DFT results

| crystal | symmetry | case | method | remark | result | experiment |
|---|---|---|---|---|---|---|
| Nb2WRuN3(100) surface | Imm2, #44 | 10.5-Å-thick slab | PBEsol | - | DOS near EF (about ±0.2 eV) 0.493 states/eV per atom | - |
| In5GaSb6 | Pm | - | RPBE | doubtful: it includes the strain energy of another functional's geometry | formation enthalpy -0.1 eV atom⁻¹ | - |
| tetragonal rutile tin(IV) oxide(001) surface | - | 6.4-Å-thick slab | vdW-DF-cx | - | E_vac − E_CBM 6.0 eV | SnO2 (rutile, P42/mnm): electron affinity = 4.5 eV (approximate, from conduction band minimum versus vacuum) |
| NbVO5(010) surface | Cm, #8 | 9.2-Å-thick slab | PBE | - | E_vac − E_VBM 6.7 eV | - |
| CdSnO3 (cadmium metastannate) | C2/m, #12 | (001) face, 14.1-Å-thick slab | HSE06@PBE | - | calculated band-gap energy 2.3 eV | bulk CdSnO3 (perovskite): band gap = 3.0 eV |
| clinopyroxene MgGeO3 | C2/c | (001) surface, 10.3 Å film | PBE | - | E_vac − E_CBM 4.4 eV | - |
| Al (aluminium) | - | (001) face, 10.1-Å-thick slab | LDA | doubtful: the k-mesh, or the interpolation on it, may be too coarse | DOS near EF (about ±0.2 eV) 0.445 states/eV per atom | - |
| Nb2SC MAX phase | P63/mmc, #194 | neutral S vacancy defect (Vac_S), 32-atom host supercell | PBEsol | - | average outward breathing displacement of the defect's nearest neighbours 0.017 Å; maximum host-atom displacement 0.038 Å | - |
| TiTaRe2 | Fm-3m | W substituting for Ti, 1 in 8 | PET-OMat-S (machine-learned potential) | - | substitution energy 0.4 eV | - |
| In4AlP4Sb(010) surface | Cm, #8 | 8.4-Å-thick slab | PBE | - | surface energy per unit area 0.5 J/m2 | - |
| β-cobalt metal(110) surface | - | 6.1-Å-thick slab | EAM (force field) | - | surface energy per unit area 2.3 J/m2 | Co (Fm-3m): mean surface energy = 2.282 J/m² (high temperature, near melting point) |
| alpha-PbO2-type germanium(IV) oxide | - | Al substituting for Ge (Al_Ge), 1-in-8 replacement | PBEsol | - | cell spin magnetic moment 0.991 μB; maximum local spin moment 0.095 μB | - |
| Al6P3As2Sb(100) surface | C2, #5 | 18.0-Å-thick slab | HSE03 | - | calculated min. direct gap 1.249 eV | - |
| SnPb2SiGe4 | Amm2, #38 | neutral antisite Pb on the Si sublattice (Pb_Si), 32-atom host supercell | PBE | - | DOS near EF (about ±0.4 eV) 0.154 states/eV per atom | - |
| RuRh(001) surface | C2/m, #12 | 8.2-Å-thick slab | PBEsol | - | electron work function 5.2 eV | - |
| geikielite (magnesium titanium trioxide) | R-3, #148 | Sb substituting for Ti (Sb_Ti), 1-in-8 replacement | SCAN | - | cell spin magnetic moment 1 μB; maximum local spin moment 0.218 μB | - |
| In2AlGaAs3Sb | Pm | neutral As-on-In antisite (next to 2 As and 2 Sb), 32-atom cell, from the pure elements | r2SCAN | - | E_f 1.6 eV | - |
| HfSeTe | P3m1, #156 | isolated sheet, 3 layers thick | LDA | - | DOS near EF (about ±0.2 eV) 0.232 states/eV per atom | - |
| GeSb2Se2Te2 | - | neutral Sb-on-Ge antisite in a sheet, 28-atom cell, from the pure elements | SevenNet-0 (machine-learned potential) | doubtful: it includes the strain energy of another functional's geometry | E_f -0.1 eV | - |
| Be5Zr | P6/mmm | - | PET-OMAD-S (machine-learned potential) | - | Hill shear modulus 97.87 GPa; E_Hill 227.9 GPa; C11 211.0 GPa; C12 86.57 GPa; C13 40.99 GPa; C33 259.9 GPa | - |
| Li4AgCuBi2 | R3m, #160 | neutral Cu vacancy defect (Vac_Cu), 32-atom host supercell | vdW-DF2 | - | DOS near EF (about ±0.4 eV) 0.105 states/eV per atom | - |
| Li2ScBiS4(010) surface | C2/m, #12 | 9.5-Å-thick slab | HSEsol | - | E_vac − E_VBM 5.6 eV | - |
| CuPt-ordered In2PAs | - | neutral antisite As on the P sublattice (As_P), 28-atom host supercell | r2SCAN+rVV10 | - | calculated maximum gap around the Fermi energy 0.440 eV; calculated HOMO-LUMO gap 0.440 eV | - |
| TiS | P63/mmc | - | LDA | - | DOS near EF (about ±0.4 eV) 0.549 states/eV per atom | - |